crystal	case	theory	remark	quadrupole coupling C_Q of ⁷¹Ga [MHz]	field-gradient asymmetry η
reduced-density amorphous InGaZnO4 (ρ = 5.53 g cm⁻³)	Ga atom (bonded to 4 O; 2.94 Å from the defect) at interstitial H (charge -1; as H on metal; nearest metals In at 1.7 Å, Ga at 2.9 Å, In at 2.9 Å, Ga at 3.4 Å and Ga at 3.5 Å)	r²SCAN	such values missed their lab check; a learned potential made the glass; usually not the lowest form at this charge; includes a lasting rearrangement of the glass	17.7	0.59